DFT-HSE06 predicts that a (1 0 0) slab of YPd$_2$Si$_2$ in I4/mmm, no. 139 (12.3 Å film) has a near-Fermi-level density of states (DOS, window half-width ≈ 0.2 eV) of 0.520 states/eV per atom.
rVV10 gives a two-dimensional crystal of GaAl$_3$N$_3$Sb in P3m1, no. 156 (2 layers) (remark: doubtful) a near-Fermi-level density of states (DOS, window half-width ≈ 0.2 eV) of 0.203 states/eV per atom.
r2SCAN+D3(BJ)-ATM predicts that the (100) surface of Zr2TiGa2 in P4/mbm (7.0 Å film) has a near-Fermi-level density of states (DOS, window half-width ≈ 0.2 eV) of 0.628 states/eV per atom, a spin polarization near the Fermi level of 1.52 % and a highest spin moment of any atom of 1.202 μB.
r2SCAN+SOC gives a (1 0 0) slab of AuCu$_2$In$_4$ in C2/m, no. 12 (7.1 Å film) a near-Fermi-level density of states (DOS, window half-width ≈ 0.2 eV) of 0.320 states/eV per atom.